In₅Sn (C2); PBEsol; softest optical mode frequency at q = 0 (negative if unstable): 29.84 cm^-1